{"compound": "aqueous reaction in which the HO₂⁻ anion oxidizes the silicon–germanium bond of the SiGe model cluster SiH₂F-GeH₃", "system": "3 further explicit waters, etchant at 1 mol/L, multistep oxidation", "method": "PBE0-D3(BJ)/SMD//B3LYP-D4", "remark": "this method missed its lab check; another path, with a much lower barrier, may be taken instead; ωB97M-V's barriers for Ge and SiGe are far above those from measured etch rates", "overall free-energy barrier ΔG‡ (25 °C, largest climb from the reactants or any earlier minimum) [kJ/mol]": 24.1, "log10 of the per-bond transition state theory rate in s⁻¹ at 25 °C in 1 M etchant": 8.6}